Simulation summary

initially bare ZrN(100) after substitution of 1.2 N/nm² by O, in-plane supercell area: 0.84 nm2 by r²SCAN+rVV10 (remark: from a provisional projection) => average Zr-N back-bond ICOHP before surface modification (bonds that stay intact, surface Zr that receives 1 added O) -3.59 eV, mean ICOHP of the intact Zr–N back bonds after modification, for surface Zr bonded to 1 added O -3.84 eV
Al3 Os2 (No. 139), free-standing 0.67 nm thick (101) film, 11 atomic planes, both surfaces truncated at the Al plane 0.59 Å above the next Al plane by PBEsol on rescaled r²SCAN geometries (remark: not checked against measurements) => formation energy per atom relative to the bulk compound at 0 K (chemical potential of excess atoms taken from aluminum metal) 0.481 eV/atom, excess energy normalised by nominal surface area (T = 0 K, extra atoms referred to aluminum metal) 1.89 J/m²
alpha-Al2O3 (R-3c), Hf on Al's site next to La on Al's site, in its lowest form at each charge by HSE (remark: its two charges lie on unlike sites or axes; not checked against measurements) => (−/0) thermodynamic transition level above the valence band edge 7.39 eV, pressure derivative of the (0/-1) level position above the valence-band maximum 21 meV/GPa, d(EC − ET)/dp, 0/-1 level 31 meV/GPa
adsorbed Al(C2H5)2I on the Al/Cu-terminated (001) facet of the η2 phase of CuAl (lattice parameters a > c > b) by detailed balance with unit sticking on rev-vdW-DF2 (remark: this method missed its lab check on binding energies) => log10 of the desorption rate constant in s⁻¹ at 200 °C -1.6, log10 of the desorption rate constant in s⁻¹ at 300 °C 1.8, log10 of the desorption rate constant in s⁻¹ at 400 °C 4.1
Si3≡C• dangling bond near the SiO2/4H-SiC polar-face interfaces, model 2, 0.8 Å into the 4H-SiC from interface 2, the C face, (000-1), of 4H-SiC against SiO2, total charge 0, reaction: C• + H2 → C-H + H by LC-ωPBE (remark: one path at one site in one model; the same calculation in HSE06 missed its lab check) => ΔETS vs. DB⁰ + H2(g) 1.07 eV, energy change from the isolated neutral dangling bond and gaseous H2 to the final state 0.66 eV, reaction energy from isolated reactants to isolated products 0.05 eV
Al2O3 on GaN(0001), Ga atom (bonded to 4 N at 1.92 to 2.10 Å; 4.6 Å from the defect's centre; 1.5 Å into the GaN from the interface at the Ga face (0001) of GaN) at a Ga vacancy (charge -3; 6.1 Å into the GaN from the interface at the Ga face (0001) of GaN) in a stack by PBEsol ΔSCF on HSE06 geometries (remark: atoms' shifts narrowly missed their lab check; one small model of the interface; the glass has partly ordered) => Ga 2p core-level shift (CLS) referenced to the same atom in the defect-free cell -1.13 eV, Ga 2p core-level shift in the initial-state approximation, with respect to the same atom in the absence of the defect -0.98 eV, final-state contribution to the Ga 2p core-level shift relative to the same atom without the defect -0.15 eV
Si(111) with a full OH monolayer on the surface Si atoms, after 0.9 nm⁻² of the OH have been replaced by Cl, in-plane supercell area: 1.15 nm2 by r²SCAN+rVV10 (remark: from a provisional projection) => ⟨ICOHP⟩ of intact Si–Si back bonds, before modification, surface Si sites taking up 1 added Cl -5.62 eV, post-modification mean ICOHP of surviving Si-Si back bonds at surface Si bonded to 1 added Cl -5.59 eV
La2Si2O7 (amorphous), one He atom, at one cell's bottleneck, in a ring of 2 La, 2 Si and 4 O atoms, centred 1.91 Å from the nearest atom of the undisturbed glass, closest contact He to O 2.24 Å by r²SCAN+rVV10 (remark: a learned potential made the glass) => hop distance over the barrier 3.7 Å, greatest start-to-end displacement of an atom of the glass matrix in the activated hop 0.9 Å, ETS − E(shallower site) for that single hop at coarser settings 0.29 eV, Em of that single hop from its lower-energy site (coarser settings) 0.83 eV
isolated ZnO(110) slab of 10 cation planes built from the B1 (Fm-3m) phase, 2×2 supercell, 5 H2O adsorbed on each surface per 51 Å² cell by one-shot HSE06 on r²SCAN+rVV10 orbitals and geometries (remark: the same calculation in r2SCAN+rVV10 missed its lab check) => E_surf (mean of both faces, relative to the crystal and free H2O at 0 K) -0.4 J/m², average adsorption energy E_ads per H2O molecule, referenced to the clean slab (negative if favourable) -1.291 eV
gaseous Hf(MeCp)2Me(OMe), name: methoxo(methyl)bis(methylcyclopentadienyl)hafnium by G0W0@ωB97X-D3(BJ)//ωB97X-D3(BJ) (remark: not checked against measurements) => ionization energy of occupied level 7, counted from the highest, degenerate levels grouped 12.6 eV, ionization energy of occupied level 8, counted from the highest, degenerate levels grouped 12.8 eV, ionization energy of occupied level 9, counted from the highest, degenerate levels grouped 13.4 eV, ionization energy of occupied level 10, counted from the highest, degenerate levels grouped 13.6 eV, ionization energy of occupied level 11, counted from the highest, degenerate levels grouped 14.4 eV, ionization energy of occupied level 12, counted from the highest, degenerate levels grouped 14.6 eV
attack of HCl(aq) that breaks the Si–N bond of Si(NH2)2F-NHSiH3 (a cluster representing silicon nitride), 3 extra explicit H2O, [preassociated etchant] = 1 M, associative alternative to the lowest-energy path found by LC-ωPBE-D3(BJ)/SMD//B3LYP-D4 (remark: this method missed its lab check; ωB97M-V's Si-N barriers are far below those from measured etch rates) => ΔG‡ at 25 °C (maximum rise in G from the reactants or any prior minimum) 77.6 kJ/mol
a-In-Zn-O (cation ratio In:Zn = 1:2), O atom (neighbours Zn at 2.02 Å (which has 5 O), Zn at 2.13 Å (5 O), In at 2.17 Å (5 O), In at 2.19 Å (5 O); 2.45 Å from the defect) at an O vacancy (charge 0; the missing O was bonded to 2 In and 3 Zn; nearest metals Zn at 2.0 Å, In at 2.0 Å, Zn at 2.1 Å, In at 2.2 Å and Zn at 2.5 Å), 1 eV line broadening, absolute energy scale set by the measured peak of ZnO by r²SCAN with a full core hole (remark: not checked against measurements; a learned potential made the glass; it may ionize in a larger cell) => σ_peak (O K-edge absorption, 1st of 2 peaks) 1.03 Mb, O K-edge XAS intensity at the top of peak 2 of 2 (as a cross section) 0.72 Mb
gaseous WF6, name: tungsten hexafluoride by binary-encounter-Bethe (BEB) theory on G0W0 levels//ωB97X-D3(BJ) (remark: not checked against measurements) => total electron-impact ionization cross section at the peak 10.6 Å², electron energy at which the ionization cross section peaks 120 eV
gaseous GaMe2(PH3), name: dimethyl(phosphine)gallium by binary-encounter-Bethe (BEB) theory on G0W0 levels//ωB97X-D3(BJ) (remark: not checked against measurements) => total EI cross section (50 eV) 15.5 Å², total EI cross section (70 eV) 15.8 Å², total EI cross section (100 eV) 15.0 Å², total EI cross section (200 eV) 11.7 Å², total EI cross section (500 eV) 6.88 Å², total EI cross section (1000 eV) 4.23 Å²
MgO (Fm-3m), N on O's site, net spin 1 μB at charge 0 and 0 μB at charge -1 by HISS (remark: this method missed its lab check) => (−/0) thermodynamic transition level above the valence band edge 3.16 eV, (−/0) thermodynamic transition level below the conduction band edge 4.65 eV
subsurface B interstitial in Ni-terminated δ-Ni2Si(100), a, b, c labelled so that b < a < c, 1.9 B atoms per square nanometre, most stable site no deeper than 2.15 Å by rev-vdW-DF2 => maximum host-atom displacement Δr_max 1.02 Å, energy penalty for host lattice deformation 0.61 eV
α-In2Se3-type AlInSe3 QL, atomic order Se-Al-Se-In-Se (bottom first), relative to the polar form with its fourfold metal at the bottom, AbCaB form (both metals sixfold, middle anion centred), own relaxed lattice by r²SCAN (remark: not checked against measurements) => ΔE_tot w.r.t. the polar polymorph 302.71 meV per 5-atom cell
clean NiAl(110) slab, N atom (in a molecule with no bond to the surface; bonded to 2 C and Ta; N-C 1.45 Å, N-Ta 1.97 Å) of intact adsorbed Ta(NMe2)5, at a coverage of 1.08/nm² by RPBE ΔSCF on r²SCAN+rVV10 geometries (remark: not checked against measurements; the hole is probably overscreened in this small cell; a charge-transfer final state, so the main line may lie higher) => core-level N 1s binding-energy shift (relative to N bonded to 2 C and Ta in gaseous Ta(NMe2)5, 1.45, 1.45 and 1.98 Å from its heavy neighbours, after adding the adsorbate-free surface's work function) 0.16 eV
β-Ga2O3 (C2/m), Li on Ga's site next to Sn on Ga's site, charge 0, spin 1/2, on the Ga site with 6 O at a mean 2.00 Å and the Ga site with 6 O at a mean 2.00 Å, about C1 symmetry, nucleus: Ga with 4 O at 1.81 to 1.90 Å, 1.9 Å from the atom with the most spin by HSE => CQ(⁶⁹Ga) 23.9 MHz, electric field gradient asymmetry parameter 0.47, ∫(ρ↑ − ρ↓) dV over the atom's Voronoi cell -0.005 electrons, s-projected spin magnetization within the atom's PAW sphere -0.005 electrons, l = 1 component of the spin population in the atom's PAW sphere -0.010 electrons, d-projected spin magnetization within the atom's PAW sphere 0.006 electrons
cubic Y2O3 (No. 206), Ge-on-Y substitution (Ge_{Y}), 6-fold O-coordinated Y site, mean distance 2.28 Å, total magnetic moment 1 μB for q = -2 and 0 μB for q = -3 by r²SCAN => mass-weighted structural difference ΔQ = (Σ mi ΔR_i²)^½ between charge states -2 and -3 2.12 amu^½ Å, max. atomic displacement, -2/-3 0.13 Å
HfAl (Cmcm), added Hf atom, having taken the site of one Al, which it pushed off by PBEsol + dilute-defect thermodynamics (remark: not checked against measurements; may depend on the cell's size) => effective defect formation energy in the stoichiometric compound at low temperature 3.86 eV
a-AlOF, ligand transfer F* + AlCl2(CH3) → Cl* + AlFCl(CH3), which hands Cl to a top Al atom (originally bonded to 4 F and 2 O), in-plane supercell area: 1.39 nm2 by r²SCAN+rVV10 (remark: one site of one small amorphous model; the starting site has a lower form) => length of the newly formed Cl-Al bond in the product 2.60 Å
α-AlF3 (R-3c), Re on Al's site by DD-RSH-CAM (remark: this charge state isn't settled) => nearest-neighbor Re-F distance (charge state -2) 1.91 Å, displacement of Re from the lattice site in charge state -2 1.05 Å, nearest-neighbor Re-F distance (charge state -3) 1.93 Å, displacement of Re from the lattice site in charge state -3 1.07 Å, nearest-neighbor Re-F distance (charge state -4) 2.07 Å, displacement of Re from the lattice site in charge state -4 0.48 Å
Al1 N2 Ti1 (No. 141), I trapped at a vacancy of Ti by RPBE on rescaled r²SCAN geometries (remark: not checked against measurements; the small cell strains the interstitial, raising its energy; the lone vacancy reconstructs, with one Al atom moved from its own site to a site of Ti) => log₁₀ cv for 50% I trapping at 100 °C (cv in vacancies per host atom) -51.0, log₁₀ cv for 50% I trapping at 400 °C (cv in vacancies per host atom) -28.2, log₁₀ cv for 50% I trapping at 800 °C (cv in vacancies per host atom) -17.6
a-In-Zn-O (cation ratio In:Zn = 2:1), Zn atom (bonded to 4 O; to 5 O without the defect; 3.89 Å from the defect) at interstitial H (charge +1; as a hydroxyl; nearest metals In at 2.6 Å, In at 2.7 Å, In at 2.8 Å, In at 2.9 Å and In at 3.0 Å) by r²SCAN (remark: not checked against measurements; a learned potential made the glass; without the cell's charged background, about 0.2 eV higher per unit of positive charge; with the core hole its sign may differ) => initial-state Zn 1s core-level shift (CLS) from the mean Zn binding energy in the defect-free film 0.34 eV, initial-state chemical shift of the Zn 1s XPS binding energy from the same atom's defect-free value 0.12 eV
RhF5 adsorbed on Si-terminated MnP-structured RhSi(011) (b < a < c) precovered with 7.6 F nm⁻², periodic surface cell of 1.58 square nanometres by optB88-vdW//rev-vdW-DF2 (remark: the same calculation in rev-vdW-DF2 missed its lab check on clean surfaces; the surface itself rearranges; the layer rearranges into a higher form than its reference, and a lower one may exist; an adsorbed state may be short-lived; the search may have missed a lower arrangement of the layer) => Ead (negative = bound) -4.45 eV, change in adsorption energy relative to the clean surface (positive = weaker binding) 2.52 eV
bare Pnma-NiSi(010) (shortest cell edge along b), O atom (bonded to C; one of 2 alike) of intact adsorbed CoCp(CO)2, at a coverage of 0.89/nm² by RPBE ΔSCF on r²SCAN+rVV10 geometries (remark: not checked against measurements; the thin slab distorts; the surface is metastable, as it has a lower form; partly dissociated, with a bond stretched by over 18%) => ΔEB(O 1s) + Φ(adsorbate-free surface), relative to gaseous (C5H5)Co(CO)2, O bonded to C -2.59 eV
Mg at the Σ3(111)[1-10] coherent twin boundary in fcc Rh, with 1.33 solute atoms per square nanometre by r²SCAN (remark: this method missed its lab check) => segregation energy at the most stable site, relative to the most stable site in bulk Rh (negative = bound) -0.10 eV
amorphous In-Ga-Zn oxide (In:Ga:Zn = 4:1:1), Ga atom (neighbours O at 1.83, 1.89 and 1.91 Å; H at 1.60 Å; nearest metal Zn at 2.84 Å; 1.6 Å from the defect) at interstitial H (charge -1; as H on metal; nearest metals Ga at 1.6 Å, Zn at 1.8 Å, In at 2.5 Å, Zn at 2.7 Å and Ga at 3.1 Å) by HSE06 ΔSCF on r²SCAN geometries (remark: not checked against measurements; a learned potential made the glass; usually not the lowest form at this charge; includes a lasting rearrangement of the glass; without the cell's charged background, about 0.2 eV higher per unit of positive charge) => ΔEB(Ga 2p) with respect to the pristine-film Ga average -0.03 eV
Mo (No. 229), randomly placed Zn atoms on Mo sites, concentration of 12.0 per 100 host sites, no thermal vibrations, isotropic average by LDA + Kubo-Greenwood on PBEsol geometries => residual resistivity ρ0 66.6 μΩ cm, residual electrical resistivity normalized by defect concentration 5.5 μΩ cm per % of sites
SiBr(CH3)2* → SiBrCH3* + CH3* on W(110) by rev-vdW-DF2 (remark: this method missed its lab check) => reaction barrier measured from the adsorbed reactant 0.40 eV
Ba1 F2 (No. 225), fluorite lattice, pulled along [110], free to deform laterally and in shear by RPBE => true stress at 15% elongation 5.10 GPa